We ran DD-PBE0 on HSE06 geometries on a N atom occupying an O lattice site (N_O) in argutite (GeO2) (charge 0, spin 1/2, about C2v symmetry, nucleus: Ge with 5 O at 1.86 to 1.92 Å and 1 N at 1.91 Å, 1.91 Å from the atom with the most spin, mean of 2 alike) and found that its CQ(⁷³Ge) is 33.6 MHz and its net unpaired spin inside the atomic Voronoi polyhedron is -0.006 electrons.